Simulation summary

At the r2SCAN on HSE06 geometries level, the complex formed by Hf on the Al site and an Al vacancy (Hf_Al–V_Al) in corundum (Al2O3) (charge 0, spin 1, about C1 symmetry, nucleus: Al with 6 O at 1.84 to 1.99 Å, 3.38 Å from the atom with the most spin) shows an e²qQ/h of ²⁷Al of -1.82 MHz and a Voronoi atomic spin population ρ of -0.005 electrons.